{"compound": "m-HfO2", "system": "In-on-Hf substitution next to an O vacancy (InHf–VO), on the O site with 3 Hf neighbours at a mean 2.08 Å, net spin 1 μB at charge 0 and 0 μB at charge -1", "method": "DD-r2SCAN", "remark": "one charge is never the lowest (negative U); the host also self-traps holes; such values missed their lab check", "classical (Franck-Condon) emission energy for radiative hole capture at charge -1 [eV]": 2.29, "Franck-Condon photoionization energy for hole release from charge 0 [eV]": 5.36}